First-principles data

Formula & Symmetry & System & Method & Remark & Result \\
\hline
Zr3NbC4 & R-3m & (11-20) surface, 4.9 Å film & PBE & - & surface energy 3.24 J/m² \\
ordered Ta$_{0.25}$Nb$_{0.75}$N & P-6m2 & Hf at the Ta position, on 1 of 4 sublattice sites & LDA & doubtful & density of states within about 0.4 eV of the Fermi level 0.191 states/eV per atom \\